DFT results

At the GW (G0W0 from r²SCAN) level, La3PtGa5O14 in P321, no. 150 shows a calculated electronic band gap of 4.71 eV.
According to DFT (r2SCAN), Ba6AgAu2N in R3, no. 146 has a stiffness coefficient c11 of 34.0 GPa, a stiffness coefficient c12 of 19.0 GPa, a stiffness coefficient c13 of 16.8 GPa, a stiffness coefficient c33 of 32.3 GPa, a stiffness coefficient c44 of 8.6 GPa and a stiffness coefficient c14 of -0.7 GPa.
According to r²SCAN+U, Ba3SrY8Cu4O20 in Pm, no. 6 has an average atomic basin volume of barium from Bader analysis of 22.7 Å3, an average atomic basin volume of strontium from Bader analysis of 17.7 Å3, an average atomic basin volume of yttrium from Bader analysis of 12.0 Å3, an average atomic basin volume of copper from Bader analysis of 9.8 Å3 and an average atomic basin volume of oxygen from Bader analysis of 13.4 Å3.
At the DFT (r2SCAN) level, CsZnH3 in P21/c, no. 14 shows a c-axis hole mass m_h,c of 0.70 mₑ, a hole effective mass along the b axis of 1.4 mₑ and a hole effective mass along a* of 6.8 mₑ.